Calculated properties

compound & space group & method & result \\
\hline
TbIrIn & P-62m & r2SCAN meta-GGA & ρλ along the worst axis 30.6 ×10⁻¹⁶ Ω m² \\
monoclinic SnLa$_6$As$_2$Se$_3$ & C2/m & r2SCAN+rVV10 & ρλ along the worst axis 30.9 ×10⁻¹⁶ Ω m² \\
orthorhombic Sn$_4$Ni$_4$Sr$_3$ & Immm & r2SCAN meta-GGA & ρλ along the worst axis 51.3 ×10⁻¹⁶ Ω m² \\
SrGa4Al2 & Immm & r2SCAN meta-GGA & ρλ along the worst axis 47.6 ×10⁻¹⁶ Ω m² \\
Pd9ZnAl2 & P4/mmm & r2SCAN meta-GGA & ρλ along the worst axis 9.79 ×10⁻¹⁶ Ω m² \\
orthorhombic CoSrN$_3$ & Cmcm & r2SCAN meta-GGA & ρλ along the worst axis 610 ×10⁻¹⁶ Ω m² \\
orthorhombic Sn$_2$AlSr$_2$ & Ibam & r2SCAN meta-GGA & ρλ along the worst axis 100 ×10⁻¹⁶ Ω m² \\
Sr8CaMg2 & C2/m & r2SCAN meta-GGA & ρλ along the worst axis 43.4 ×10⁻¹⁶ Ω m²; current spin polarization 5 % \\